Computed values

A15 SnV3, -0.5% uniaxial strain parallel to [110] / PET-MAD-S 1.6 (machine-learned potential) / E_strain: 0.170 meV atom⁻¹ / stress along the uniaxial loading direction (positive for tension): -0.681 GPa
Ba6ZrO8 [Fm-3m] / DFT (r2SCAN) / ρ: 5.538 g/cc / average nearest-neighbor distance: 2.445 Å / unit cell dimension a: 10.78 Å / average distance d_avg from Ba to the 6 nearest atoms: 2.729 Å
TaRu3In2 [P4/mmm] / DFT (r2SCAN) / lowest q = 0 optical phonon frequency ν_opt (minus sign if imaginary): 83.64 cm-1
γ-TeO2 [P212121] / N12 / low-frequency dielectric constant: 15.0; vs experiment: TeO2 (P41212): static permittivity = 23.4 (single crystal, 298 K)
TaRhCo4 [F-43m] / optB86b-vdW / ΔHf: -0.18 eV per atom
Cs3PS3 [R3m], +1.5% [1-100] uniaxial strain, lateral dimensions fixed / DFT (r2SCAN) / calculated smallest direct gap: 2.866 eV
Na2NbO4Tl [I-42m] / r2SCAN+D3(BJ) / volume: 16.1 Å3/atom
AuBrCs2 [R-3m] / DFT (PBEsol) (remark: without LO-TO splitting) / top zone-centre optical mode: 77 cm-1
LiLu2NbO6 [R3] / r2SCAN+D3(BJ)-ATM (remark: doubtful) / effective mass of electrons: 3.14 mₑ
MoPt2-type Pt2W, at a pressure of 12 GPa / DFT (r2SCAN) / N(E) within ~0.2 eV of EF: 0.513 states/eV per atom / average Fermi velocity: 6.085 10⁵ m/s
Al2CNSc4 [P-3m1] / DFT (PBEsol) (remark: without LO-TO splitting) / top zone-centre optical mode: 563 cm-1
BiCuSSi [R3m] / WC (remark: doubtful: the gap is so narrow that the bands may be crossed or inverted) / calculated band gap Eg: 0.07 eV
CoFeRhSi [F-43m], +2% [001] uniaxial strain, lateral dimensions fixed / DFT (r2SCAN) (remark: without LO-TO splitting) / top zone-centre optical mode: 281 cm-1
Gd3OSc [Pm-3m], at a pressure of 3 GPa / WC (remark: not the ground state) / magnetic moment: 4.30 μB/atom
LuTiGe4 [Amm2] / DFT (PBEsol) (remark: doubtful: it relaxed to a cell whose proportions differ from the given one's by over 8%; without LO-TO splitting) / top zone-centre optical mode: 255 cm-1
AsAuCs2 [Cmcm], (001) in-plane biaxial strain of +0.75% / hybrid DFT (HSE06) / calculated smallest direct gap: 1.603 eV
AgBC4P4 [P-43m] / DFT (PBEsol) / bulk modulus K: 34 GPa
Cd4Hg2SeTe5 [P3m1], lattice fixed to that of Hg2Zn4SeTe5 / DFT (r2SCAN) / average nearest-neighbor distance: 2.669 Å / ⟨dNN⟩ (Cd site, 4-fold coordination): 2.692 Å
Au2GeHgTe4 [I-42m] / SevenNet-0 (machine-learned potential) / Hill shear modulus: 6.50 GPa / E_VRH: 18.59 GPa / C11: 50.62 GPa / C12: 41.86 GPa / C13: 41.52 GPa / C33: 49.58 GPa
InIrMgZr [F-43m] / MS2 / volume: 17.7 Å3/atom
BaMg4Ga2Si [P4/mmm] / hybrid DFT (HSE06) (remark: without LO-TO splitting) / top zone-centre optical mode: 284 cm-1
Ta2W [I4/mmm] / DFT (PBEsol) / bulk modulus K: 240 GPa
AlTa [Cmcm] / hybrid DFT (HSE06) / calculated band gap Eg: 0.00 eV; vs experiment: AlTa (phase not stated): band gap = 0 eV (metallic, no gap)
BeBrI3Zn [P1] / PBEsol+D3(BJ) / calculated band gap Eg: 3.43 eV